{"formula": "CdCu₂SiS₄", "sg": "#31", "xc": "r2SCAN meta-GGA", "r2SCAN Boltzmann-transport lattice thermal conductivity κ_l along the best-conducting direction at 300 K [W/(m K)]": 4.25}
{"formula": "CuMgHg2GaTe5", "sg": "C2221", "case": "temperature: 300", "xc": "r2SCAN+rVV10", "r2SCAN Boltzmann-transport lattice thermal conductivity κ_l along the best-conducting direction at 300 K [W/(m K)]": 0.78, "directionally averaged lattice thermal conductivity κ_l at 300 K for a monoisotopic composition (Peierls–Boltzmann equation, r2SCAN) [W/(m K)]": 0.64, "four-phonon contribution to the total scattering rate of heat-carrying phonons at 300 K (dispersion-corrected r2SCAN) [%]": 36, "phonon mean-free-path at a normalised accumulated thermal conductivity of 0.5 at 300 K (Peierls–Boltzmann equation, r²SCAN) [nm]": 6.1, "aa component of the lattice thermal conductivity tensor at 300 K (BTE with r2SCAN force constants) [W/(m K)]": 0.78, "κ_lat,b (300 K, BTE, r2SCAN) [W/(m K)]": 0.35}